Simulation summary

- SiH3 adsorbed on bare anatase TiO2(101), coverage 0.86 per nm², intact: r2SCAN+rVV10 (remark: a self-trapped state could be lower; the gap nearly closes, so it's sensitive to the cell and method) nonlocal dispersion term of the adsorption energy -0.18 eV, zero-point energy change on adsorption 0.15 eV, highest harmonic wavenumber of the adsorbate 2235 cm-1